Simulation summary

Calculations on Fd-3m MgRh2O4(100) on Pnnm RuAs2(101) with r2SCAN+rVV10 with HSE06 band edges yield a valence band offset (film relative to the substrate) of -0.591 eV and a conduction band offset (film relative to the substrate) of 1.53 eV.
Calculations on a rhombohedral CaMgC2O6(10-14)/tetragonal tin dioxide (100) heterostructure with r2SCAN+rVV10 with HSE06 band edges yield a valence band offset (film relative to the substrate) of 0.237 eV and a conduction band offset (film relative to the substrate) of 4.58 eV.